Q: What does r²SCAN+rVV10 give for NaTaO2 (P63/mmc)?
A: The calculated bandgap energy is 1.9 eV.

Q: What does r²SCAN give for NdMnPO (P4/nmm)?
A: The E_form is -2.2 eV atom⁻¹.

Task: estimate the HSE06 result for Sr2LuSbO6 (C2/m).
Answer: calculated bandgap energy 5.5 eV

Q: What does ΔSCF with r²SCAN (spin-purified singlet) give for h-BN strained by (−1, −1)% with C substituting for B at (-1,0) and (1,1) and for N at (0,0) and (1,0)?
A: The no-phonon line energy is 2.244 eV.